## wurtzite GaN (P63mc), B on Ga's site next to Fe on Ga's site, charge 0, spin 5/2, about C1 symmetry, nucleus: Ga with 4 N at 1.95 to 1.96 Å, 3.22 Å from the atom with the most spin
r²SCAN on HSE06 geometries results
remark: the isotropic part lacks core polarization; in a test radical the isotropic part was over 25% off the all-electron value
⁶⁹Ga isotropic hyperfine coupling: 7.47 MHz
Ga-69 dipolar hyperfine constant A_dip (A∥ = A_iso + 2A_dip): 0.99 MHz

## GaAs, V(Ga)-S(As) pair, charge 0, spin 1, about Cs symmetry, nucleus: Ga with 4 As at 2.46 to 2.48 Å, 4.5 Å from the atom with the most spin, mean of 2 alike
HSE results
remark: the ground state is unsure; the isotropic part lacks core polarization
⁶⁹Ga isotropic hyperfine coupling: 15.2 MHz
Ga-69 dipolar hyperfine constant A_dip (A∥ = A_iso + 2A_dip): 5.04 MHz

## β-Ga2O3 (C2/m), Ti(Ga)-Al(Ga) pair, charge 0, spin 1/2, on the Ga site with 6 O at a mean 2.00 Å and the Ga site with 6 O at a mean 2.00 Å, about C1 symmetry, nucleus: Ga with 6 O at 1.93 to 2.08 Å, 3.08 Å from the atom with the most spin
PBEsol on HSE06 geometries results
remark: rough, as it's sensitive to the k-mesh; the isotropic part lacks core polarization
⁶⁹Ga isotropic hyperfine coupling: 314 MHz
Ga-69 dipolar hyperfine constant A_dip (A∥ = A_iso + 2A_dip): 1.08 MHz